Ag2PdF4, (010)-oriented slab, about 9 Å thick (on the ordered crystal's own axes), with H for the outermost F by HSEsol => computed band gap 2.1 eV
galena (PbS), Au_Pb defect, 1 in 16 by rVV10 (remark: doubtful) => substitutional energy 2.0 eV
Y2ScGa9 (P4/mmm), neutral Y_i defect, 24-atom cell, from the pure elements by PBEsol (remark: doubtful) => energy of formation 1.8 eV
chalcopyrite AgAlSe2 (I-42d), Cd substituting for Ag, 1 in 10 by r2SCAN => substitutional energy 0.8 eV
YbNi4As2(001) slab (P4_2/mnm), 7.4 Å film by PBEsol => specific surface energy 1.8 J/m2
Pb6Se5Te (Pmmm), neutral Te-on-Se antisite (site 3 of 3), 24-atom cell by HSE06 => computed widest band gap in the vicinity of the Fermi level 0.695 eV, computed energy separation between the highest filled and lowest empty states 0.695 eV
ordered TiPtCuIn0.5Al0.5 (P-4m2), neutral Ti_Al defect, 32-atom cell, from the pure elements by SG4 => energy of formation 1.0 eV
Sr2TlInI6 (R3), neutral V_I defect (site 1 of 2), 30-atom cell, from the pure elements by LDA (remark: doubtful: it includes the strain energy of another functional's geometry) => energy of formation 4.3 eV
BaSnO3(010) slab (C2/c), 10.4 Å film by r2SCAN => mean nearest-neighbour (NN) spacing 2.091 angstrom, slab thickness between the outermost nuclei 9.069 angstrom, minimum atomic pair distance r_min 1.953 angstrom
SrMgIn3 (F222) by HSE06 => B0 40 GPa
Cd5SSeTe3 (R3m), (11-20) surface, 4.4 Å film by r2SCAN => mean nearest-neighbour (NN) spacing 2.627 angstrom, slab thickness between the outermost nuclei 3.033 angstrom, minimum atomic pair distance r_min 2.471 angstrom
Rb2PdH2(001) slab (I4/mmm), 6.3 Å film by HSE06 => computed minimum direct band gap 1.997 eV
Hf2TaSi2, (100)-oriented slab, about 14 Å thick (on the ordered crystal's own axes) by rev-vdW-DF2 => work function φ 4.2 eV
TiCr2 (Fd-3m) by HSE06 => electronic density of states near the Fermi level (within about 0.4 eV) 0.377 states/eV per atom
Ir3Ni (Pmmm), (110) surface, 6.5 Å film by PBEsol => computed band gap 0.0 eV
Pt8Au (I4/mmm), neutral O_i defect, 27-atom cell, Pt-rich by MACE-MPA-0 (machine-learned potential) => energy of formation 1.7 eV
ZnSiN2 (I-42d), Li substituting for Zn, 1 in 8 by r2SCANh => computed widest band gap in the vicinity of the Fermi level 4.043 eV, computed energy separation between the highest filled and lowest empty states 0.000 eV, M_tot per cell 1 Bohr magnetons, maximum local spin moment 0.162 Bohr magnetons
Hg3S2Se (Cc) by SevenNet-l3i5 (machine-learned potential) => Hill-averaged shear modulus GH 13.28 GPa, Hill-averaged Young's modulus 36.42 GPa, Poisson's ratio (Voigt–Reuss–Hill average) 0.371, polycrystalline P-wave velocity 2.980 km/s, polycrystalline shear wave velocity 1.350 km/s, ΘD (elastic) 148.7 K
2H-WSe2 (P6_3/mmc), Ge_W defect, 1 in 18 by rVV10 (remark: doubtful: the moment doesn't fit the electron count, so bands are partly filled on this k-mesh) => computed widest band gap in the vicinity of the Fermi level 0.326 eV, computed energy separation between the highest filled and lowest empty states 0.000 eV; vs experiment: undoped WSe2 (P63/mmc): band gap 1.2 eV (indirect)
ordered Mg0.25Hg0.75Se0.25Te0.75(11-20) slab (R3m), 11.3 Å film by r2SCAN => mean nearest-neighbour (NN) spacing 2.728 angstrom, slab thickness between the outermost nuclei 9.817 angstrom, minimum atomic pair distance r_min 2.607 angstrom
Zr2PdAl (P4/mmm) by HSE06 => electronic density of states near the Fermi level (within about 0.4 eV) 0.601 states/eV per atom
CuAg3Ge2S6 (P1) by r2SCAN => reciprocal of the direction-averaged inverse hole effective mass 0.531 m_e, alloy formation enthalpy from the Cc parent compounds Cu2GeS3 and Ag2GeS3 5.611 meV atom⁻¹
Cu5Si (P-62m) by PBEsol (remark: without LO-TO splitting) => highest Γ-point phonon frequency 303 cm⁻¹
FePt2Au(110) slab (P4/mmm), 7.8 Å film by LDA => magnetization M 0.9 Bohr magnetons per atom
L12 Fe3Ga, Ru_Ga defect, 1 in 8 by AM05 (remark: doubtful: it includes the strain energy of another functional's geometry) => substitutional energy 2.0 eV
D019 WIr3, Pt_Ir defect, 1 in 18 by PET-MAD-S 1.6 (machine-learned potential) => substitutional energy 0.3 eV
SrPtO3 (Cmcm) by MACE-MPA-0 (machine-learned potential) => B0 129 GPa
Y4TaN5(110) slab (I4), 5.3 Å film by r2SCAN => work function φ 2.5 eV
Ca2Mn2O2SSe (P1), neutral V_O defect (site 2 of 2), 32-atom cell by r2SCAN => M_tot per cell 0.000 Bohr magnetons, maximum local spin moment 4.056 Bohr magnetons
CaIn2(11-20) slab (P6_3/mmc), 9.7 Å film by PET-MAD-S 1.6 (machine-learned potential) => specific surface energy 0.8 J/m2
L12 Pt3In (Pm-3m) by PBEsol => electronic density of states near the Fermi level (within about 0.4 eV) 0.671 states/eV per atom
ZrTa5Mo6 (C2/m), neutral V_Ta defect (site 2 of 3), 24-atom cell by r2SCAN => mean outward relaxation of the nearest neighbours around the defect -0.067 angstrom, largest host-atom relaxation distance 0.077 angstrom